Computed values

Q: What does r2SCAN give for C on the O site in HfZrO₄ (Pc) (O site, CN = 2 Hf + 2 Zr, ⟨d⟩ = 2.19 Å, M = 1 μB (q = +3) and 0 μB (q = +2)) (remark: it has rearranged away from the named sites; such energies were too low in their lab check)?
A: The Eem^vert (e⁻ capture, initial q = +3) is 1.27 eV and the vertical photoionisation energy for electron release from charge state +2 is 3.40 eV.

Task: estimate the DD-r²SCAN result for Na on the Ga site in beta-Ga₂O₃ (Ga sublattice position coordinated by 6 O atoms, mean separation 2.00 Å, total spin magnetization 2 μB (charge state +2), 1 μB (charge state +1)) (remark: the host also self-traps holes; such values missed their lab check).
Answer: vertical photoluminescence energy for hole capture at charge +1 0.12 eV and E_abs for hole photoemission to the valence band from q = +2 (vertical) 2.63 eV

Task: estimate the HSE06 result for a N–Ni defect pair (N_Si–Niᵢ) in diamond cubic Si (total spin moment of 1 μB in the 0 charge state and 0 μB in the -1 charge state) (remark: such energies were too low in their lab check).
Answer: Eem^vert (e⁻ capture, initial q = 0) 0.51 eV, vertical photoionisation energy for electron release from charge state -1 0.77 eV, vertical photoluminescence energy for hole capture at charge -1 0.37 eV and E_abs for hole photoemission to the valence band from q = 0 (vertical) 0.63 eV

Q: What does DD-r²SCAN give for As on the O site in monoclinic ZrO₂ (on O bonded to 3 Zr at 2.09 Å on average, magnetization 1 μB per cell at charge +6 and 0 μB per cell at charge +5, not the lowest-energy form at charge +6) (remark: it has rearranged away from the named sites; one charge is never the lowest (negative U); an unsure charge correction; such values missed their lab check)?
A: The Eem^vert (e⁻ capture, initial q = +6) is 4.26 eV.

Q: What does DD-r²SCAN give for Ti on Hf's site next to interstitial N in monoclinic HfO2 (P21/c) (net spin 0 μB at charge +3 and 1 μB at charge +2, in a metastable form at charge +2) (remark: it has rearranged away from the named sites; such values missed their lab check)?
A: The Eem^vert (e⁻ capture, initial q = +3) is 1.93 eV and the vertical photoionisation energy for electron release from charge state +2 is 4.15 eV.

Task: estimate the r2SCAN result for Zn on the Si site in 4H-SiC (h Si site, moment 2 μB for q = 0 and 1 μB for q = -1, metastable structure for q = 0 and -1) (remark: the spin is unsure; such energies were too low in their lab check).
Answer: Eem^vert (e⁻ capture, initial q = 0) 1.91 eV, vertical photoionisation energy for electron release from charge state -1 2.31 eV, vertical photoluminescence energy for hole capture at charge -1 0.29 eV and E_abs for hole photoemission to the valence band from q = 0 (vertical) 0.69 eV

Task: estimate the DD-r²SCAN result for a Mg-vacancy complex (Mg_C–V_C) in cubic diamond (C) (total spin moment of 1 μB in the +1 charge state and 0 μB in the 0 charge state) (remark: the spin is unsure; may be a broken-symmetry spin state; such values missed their lab check).
Answer: Eem^vert (e⁻ capture, initial q = +1) 5.00 eV, vertical photoionisation energy for electron release from charge state 0 5.26 eV, vertical photoluminescence energy for hole capture at charge 0 0.32 eV and E_abs for hole photoemission to the valence band from q = +1 (vertical) 0.58 eV

Task: estimate the HISS result for an O–vacancy defect pair (O_N–V_N) in β-Si₃N₄ (first N site 3-coordinate by Si, mean 1.73 Å, second N site 3-coordinate by Si, mean 1.74 Å, spin-only moments 1 μB (charge +1) and 0 μB (charge 0)) (remark: one charge is never the lowest (negative U); such values missed their lab check).
Answer: Eem^vert (e⁻ capture, initial q = +1) 3.25 eV, vertical photoionisation energy for electron release from charge state 0 5.55 eV, vertical photoluminescence energy for hole capture at charge 0 1.08 eV and E_abs for hole photoemission to the valence band from q = +1 (vertical) 3.38 eV

Task: estimate the DD-r²SCAN result for Re on the Al site in 2H-AlN (total spin moment of 0 μB in the +4 charge state and 1 μB in the +3 charge state) (remark: an unsure charge correction; such values missed their lab check).
Answer: Eem^vert (e⁻ capture, initial q = +4) 5.40 eV and E_abs for hole photoemission to the valence band from q = +4 (vertical) 1.25 eV

Task: estimate the HISS result for Ag on Al's site in alpha-Al2O3 (R-3c) (net spin 0 μB at charge +2 and 1 μB at charge +1) (remark: such values missed their lab check).
Answer: Eem^vert (e⁻ capture, initial q = +2) 7.14 eV and E_abs for hole photoemission to the valence band from q = +2 (vertical) 2.30 eV